Simulation summary

At the DFT (LDA) level, Ni2Cu3Al4In [Cm] (remark: doubtful: it includes the strain energy of another functional's geometry) shows an energy of mixing from Ni2Cu3Al5 and Ni2Cu3In5 in the Cm structure of 50.42 meV/atom.

At the DFT (LDA) level, monoclinic Ni2Cu3AlIn4 [No. 8] (remark: doubtful: it includes the strain energy of another functional's geometry) shows an energy of mixing from Ni2Cu3Al5 and Ni2Cu3In5 in the Cm structure of 7.338 meV/atom.